Computed values

Within r2SCAN+rVV10, KAgSe (P63/mmc) is found to have a density ρ of 4.73 g/cm3, a ΔE vs. competing phases of -20 meV/atom and an E_coh of 3.07 eV/atom. In experiments on KAgSe (PbFCl type, P4/nmm), the density is 4.84 g/cm³ (X-ray density, X-ray diffraction). Lu3Ir4Si4 (Immm) was studied in DFT (LDA), where its density ρ equals 13.41 g/cm3, its ΔE vs. competing phases equals 82 meV/atom and its DOS at the Fermi level equals 0.41 per eV per atom. Within DFT-r2SCAN, monoclinic CoHf29N40 (C2/m, monoclinic) is found to have a density ρ of 10.57 g/cm3, a ΔE vs. competing phases of 47 meV/atom and an E_coh of 7.21 eV/atom. Within DFT-r2SCAN, hexagonal BaRh6SiAs3 (P-6m2, hexagonal) is found to have a density ρ of 9.57 g/cm3, a ΔE vs. competing phases of 49 meV/atom, an E_coh of 5.08 eV/atom and a DOS at the Fermi level of 0.43 per eV per atom. Within r2SCAN+U, monoclinic Ca2Co3O8 (P2/c, monoclinic) is found to have a density ρ of 4.42 g/cm3 and a ΔE vs. competing phases of 82 meV/atom. hcp Zn (P63/mmc) (no spin) was studied in DFT-r2SCAN, where its density ρ equals 7.55 g/cm3, its E_coh equals 1.46 eV/atom and its DOS at the Fermi level equals 0.185 per eV per atom. When Zn (P63/mmc) is measured, the density is 7.133 g/cm³ (at STP) and the cohesive energy is 31.2 kcal/mol, or 1.35 eV per atom (298 K). monoclinic Rb4NaVWO4F8 (P21/m, monoclinic) was studied in r2SCAN+rVV10, where its density ρ equals 4.66 g/cm3, its ΔE vs. competing phases equals -9 meV/atom and its E_coh equals 4.86 eV/atom. Within DFT-r2SCAN, orthorhombic LiRhAl2 (Cmcm, orthorhombic) is found to have a density ρ of 5.03 g/cm3, a ΔE vs. competing phases of 49 meV/atom, an E_coh of 4.24 eV/atom and a DOS at the Fermi level of 0.28 per eV per atom. Within r2SCAN+rVV10, MgCdTe2 (P-4m2) is found to have a density ρ of 5.19 g/cm3, a ΔE vs. competing phases of 101 meV/atom and an E_coh of 2.71 eV/atom. Within DFT-r2SCAN, SrLa3CoTi3O12 (P1) is found to have a density ρ of 6.14 g/cm3, a ΔE vs. competing phases of 49 meV/atom, an E_coh of 6.67 eV/atom and a DOS at the Fermi level of 0.13 per eV per atom. Within DFT-r2SCAN, Nd3CuO6 (P2/m) is found to have a density ρ of 6.97 g/cm3 and a ΔE vs. competing phases of 14 meV/atom. monoclinic GeNb2O6 (Cc, monoclinic) was studied in DFT-r2SCAN, where its density ρ equals 5.13 g/cm3, its ΔE vs. competing phases equals 16 meV/atom and its E_coh equals 6.26 eV/atom.